Calculated properties

At the hybrid DFT (HSE06) level, C13H7Cl3O2 in P-1 shows a theoretical energy gap of 4.2 eV.
At the DFT (r2SCAN) level, Y3Co7Ga2 intermetallic in R-3m, No. 166 shows a theoretical energy gap of 0.0 eV.
At the hybrid DFT (HSE06) level, C6H13N15O5 in P-1 shows a theoretical energy gap of 3.9 eV.
At the hybrid DFT (HSE06) level, KNiScF6 (potassium nickel scandium fluoride) in Imma, No. 74 shows a theoretical energy gap of 6.0 eV.